Task: estimate the r²SCAN+rVV10 with HSE06 band edges result for the titanium disilicide (010) [Cmcm]/Ba2OTe(001) interface (remark: this method failed a lab check: a barrier's change between two metals on one substrate).
Answer: Schottky barrier to the conduction band 0.51 eV and Schottky barrier to the valence band 1.90 eV

Task: estimate the r2SCAN meta-GGA result for indium bismuthide on a 4H-SiC(000-1) substrate.
Answer: interfacial energy σ 2.13 J m-2

Q: What does r2SCAN meta-GGA give for Cd on BeTe(110)?
A: The interfacial energy σ is 0.21 J m-2.

Q: What does r²SCAN+rVV10 give for a magnesium germanium phosphide (001)/AlInAs2(001) [zincblende (100)] junction (remark: not checked against measurements)?
A: The valence-band offset (MgGeP2 minus AlInAs2) is -0.46 eV and the conduction-band offset (MgGeP2 minus AlInAs2) is 0.10 eV.

Task: estimate the r²SCAN+rVV10 with HSE06 band edges result for a nickel oxide (100)/cubic cadmium selenide (100) junction.
Answer: valence-band offset (NiO minus CdSe) -0.46 eV and conduction-band offset (NiO minus CdSe) 2.78 eV

Task: estimate the r²SCAN with hybrid band edges result for the a-Zr0.7Ta0.3O2.15/SiGe3 interface (remark: a learned potential made the glass; this method failed its lab check).
Answer: electron injection barrier 1.738 eV and hole injection barrier 3.062 eV

Q: What does r²SCAN+rVV10 with HSE06 band edges give for the LaGa2(0001)/chromia(0001) interface (remark: this method failed a lab check: a barrier's change between two metals on one substrate)?
A: The Schottky barrier to the conduction band is 0.77 eV and the Schottky barrier to the valence band is 3.77 eV.

Q: What does r²SCAN+rVV10 give for Fm-3m ScSb(100) on P63/mmc BN(0001)?
A: The shortest distance across the interface is 3.81 angstrom and the interfacial dipole is 0.33 eV.

Q: What does r²SCAN with HSE06 band edges give for lanthanum dihydride on an indium phosphide (110) substrate (remark: this method failed its lab check)?
A: The Schottky barrier to the conduction band is 0.15 eV and the Schottky barrier to the valence band is 1.18 eV.

Q: What does r²SCAN+rVV10 with HSE06 band edges give for indium(101) bonded to corundum-type indium oxide (11−20)?
A: The Schottky barrier to the conduction band is -0.68 eV.

Task: estimate the r²SCAN+rVV10 result for a tin(110)/Sb2TeSe2(0001) junction.
Answer: shortest distance across the interface 3.34 angstrom

Task: estimate the r²SCAN+rVV10 result for monolayer MoSe2 on 1T-TaS2.
Answer: unrelaxed work of adhesion 0.357 J m-2, interfacial spacing 3.171 angstrom, contact work function 5.200 eV and change in E_vac after adding the 2D layer -0.148 eV

Q: What does r2SCAN meta-GGA give for In-for-Ge/Si substitution at the Ti5Si3(0001)/Si0.5Ge0.5(111) heterointerface (1.88×10¹⁴ per cm²) (remark: another sort of site lies lower; an idealized interface; this method failed its lab check)?
A: The dopant-induced shift of the electron Schottky barrier is 0.06 eV.

Task: estimate the r²SCAN+rVV10 result for a molybdenum(110)/barium oxide (100) junction.
Answer: shortest distance across the interface 1.92 angstrom and interfacial dipole 3.72 eV

Task: estimate the r²SCAN+rVV10 result for Pm-3m ScPd3(111) on R-3m Al4C3(0001).
Answer: shortest distance across the interface 2.41 angstrom and interfacial dipole 1.18 eV

Task: estimate the r²SCAN+rVV10 result for an iron(100)/Ba2ZnN2(001) junction (remark: this method failed a lab check: work of separation).
Answer: work of interfacial separation 1.52 J m-2

Task: estimate the r²SCAN+rVV10 result for CuZn(110) on BeAl2O4(100) (olivine structure) (remark: this method failed a lab check: a work of adhesion's change between two substrates).
Answer: work of separation (WoS) 1.59 J m-2, work of adhesion (limited to the metal's work of cohesion) 1.59 J m-2 and contact angle (CA) 91 deg

Task: estimate the r²SCAN+rVV10 result for a body-centered cubic tungsten(100)/boron carbide (010) junction (remark: this method failed a lab check: work of separation).
Answer: work of interfacial separation 5.94 J m-2

Task: estimate the r²SCAN+rVV10 with HSE06 band edges result for bismuth(0001) bonded to lithium chloride (001).
Answer: Schottky barrier to the conduction band 3.90 eV

Q: What does r²SCAN with HSE06 band edges give for ScCo on an O-terminated diamond(100) substrate (remark: this method failed its lab check)?
A: The Schottky barrier to the conduction band is 3.70 eV and the Schottky barrier to the valence band is 1.60 eV.

Q: What does r²SCAN with HSE06 band edges give for scandium monogermanide on an AlGaAs2(001) substrate (remark: this method failed its lab check)?
A: The Schottky barrier to the conduction band is 0.63 eV and the Schottky barrier to the valence band is 1.11 eV.

Q: What does HSE06 hybrid DFT give for nickel substitution for cobalt at the type B interface between CoSi2(111) and Si(111) (1.95×10¹⁴ per cm²) (remark: the contact is strongly strained; an idealized interface; the same calculation in r2SCAN failed its lab check)?
A: The ΔE_seg (CoSi2 bulk → interface) is 0.62 eV.

Task: estimate the r²SCAN+rVV10 result for a platinum dioxide (100)/AlInP2(112) [zincblende (110)] junction.
Answer: work of interfacial separation 3.01 J m-2, shortest distance across the interface 1.62 angstrom and interfacial dipole 1.81 eV

Q: What does r²SCAN+rVV10 with HSE06 band edges give for iridium(001) bonded to potassium chloride (110)?
A: The Schottky barrier to the conduction band is 3.00 eV.

Task: estimate the r2SCAN meta-GGA result for BiPd on top of a-HfO2 (remark: a learned potential made the glass; this method failed a lab check: effective work function on HfO₂).
Answer: effective workfunction Φ_eff 4.416 eV

Q: What does r2SCAN meta-GGA give for tungsten disilicide on a silicon(111) substrate, with interfacial Sb?
A: The interfacial energy σ is 1.76 J m-2.

Task: estimate the r²SCAN with HSE06 band edges result for tantalum diboride on a gallium nitride (000-1) substrate (remark: this method failed its lab check).
Answer: Schottky barrier to the conduction band 0.90 eV and Schottky barrier to the valence band 2.25 eV

Task: estimate the r²SCAN+rVV10 result for a dinickel silicide (101)/gallium phosphide (110) junction.
Answer: shortest distance across the interface 2.17 angstrom and interfacial dipole 0.26 eV

Task: estimate the HSE06+SOC result for InP/GaP0.25Sb0.75 on InP(001).
Answer: conduction-band offset (GaP0.25Sb0.75 minus InP) 0.433 eV, valence-band offset (InP minus GaP0.25Sb0.75) -0.959 eV, calculated bandgap of InP 1.384 eV and calculated bandgap of GaP0.25Sb0.75 0.858 eV

Task: estimate the r²SCAN+rVV10 result for TaSe2Br2 (2L) (remark: this method failed a lab check: work of separation).
Answer: interlayer separation energy 0.238 J m-2

Task: estimate the r²SCAN+rVV10 result for antimony(0001) bonded to baddeleyite-type hafnium oxide (−111) (remark: this method failed a lab check: a work of adhesion's change between two substrates).
Answer: work of separation (WoS) 0.44 J m-2, work of adhesion (limited to the metal's work of cohesion) 0.44 J m-2 and contact angle (CA) 63 deg

Q: What does r²SCAN+rVV10 give for CuAu(101) bonded to baddeleyite-type zirconia(111)?
A: The interfacial separation is 1.87 angstrom.